DFT results

compound, case, theory, remark, result
one Pd atom replacing one Si atom 5.1 Å under the Si-terminated (011) face of PtSi, indexed with b < a < c, BEEF-vdW on rescaled rev-vdW-DF2 geometries, the same calculation in rev-vdW-DF2 missed its lab check on pure metals, "E_sub (Pd replacing Si, solid Pd and Si as references) 0.83 eV"
Sc in place of one Cu atom 1.2 Å below the Cu(110) surface, -, rev-vdW-DF2, this method missed its lab check on pure metals, "E_sub (Sc replacing Cu, solid Sc and Cu as references) -0.50 eV; segregation energy relative to the equivalent site 3.7 Å below the surface (negative if this site is favored) -0.31 eV"
amorphous Ni₆₀Nb₄₀ with one Ni atom replaced by B, "mean across local environments, one per site", PBEsol on r2SCAN geometries, not checked against measurements; a learned potential made the glass; only 2 sites gave a value, "ΔE_sub, reference: bulk B, bulk Ni -0.18 eV"
Ga in place of one Si atom 0.4 Å below the Sc-terminated ScSi(010) surface, axes c < a < b, RPBE on rescaled rev-vdW-DF2 geometries, "the same calculation in rev-vdW-DF2 missed its lab check on pure metals; run without spin, though it may be magnetic", ΔE for host + GaH₃(g) → host with Ga in place of one Si + 3/2 H₂(g) + Si(s) -1.03 eV; segregation energy relative to the equivalent site 5.4 Å below the surface (negative if this site is favored) -0.26 eV
amorphous Ru₃₇Ta₃₇N₂₆ with one Ru atom replaced by Be, "mean across local environments, one per site", r2SCAN, not checked against measurements; a learned potential made the glass; only 2 sites gave a value, "ΔE_sub, reference: bulk Be, bulk Ru 0.26 eV"
substitutional vanadium on an tantalum site in a-Ru₃₇Ta₃₇N₂₆, "mean across local environments, one per site", RPBE on r2SCAN geometries, not checked against measurements; a learned potential made the glass; only 2 sites gave a value, "ΔE_sub, reference: bulk V, bulk Ta 0.37 eV"
Ta substituting for one Mo atom at a depth of 0.7 Å in Mo(111), -, BEEF-vdW on rescaled rev-vdW-DF2 geometries, the same calculation in rev-vdW-DF2 missed its lab check on pure metals, "E_sub (Ta replacing Mo, solid Ta and Mo as references) -0.17 eV; segregation energy relative to the equivalent site 5.2 Å below the surface (negative if this site is favored) 0.20 eV"
one magnesium atom incorporated on the titanium sublattice of TiSi at 5.1 Å below the Si/Ti-terminated (210) face, b < c < a setting, RPBE on rescaled rev-vdW-DF2 geometries, the same calculation in rev-vdW-DF2 missed its lab check on pure metals, "E_sub (Mg replacing Ti, solid Mg and Ti as references) 2.27 eV"